Simulation summary

Within r²SCAN on r²SCAN+rVV10 geometries, a surface Mo atom (bonded to O and 10 Mo, and to Zn of the adsorbate; 1.2 Å below the adsorbate-free surface's top heavy atom) beside intact adsorbed ZnEt2 on p(2×1)-O/Mo(110) (0.5 ML, threefold hollow) (adsorbed at an areal density of 0.89/nm²) (remark: at best metastable, as a reacted form is lower) is found to have a Bader charge of Mo (ground state) of 0.31 e and a Bader charge of Mo (with the core hole, counting its charge) of -0.14 e.

Within r²SCAN on r²SCAN+rVV10 geometries, a Mo atom (in ClMoO2; bonded to 2 O and Cl, and to O of the surface) of the adsorbed product of the step O-H* + MoO2Cl2 → O-MoO2Cl* + HCl on Si(100)-(2×1) slab with one OH at the same end of every dimer in a row and one H at the opposite end (adsorbed at an areal density of 0.85/nm²) (remark: the product may have lower forms) is found to have a Bader charge of Mo (ground state) of 2.55 e.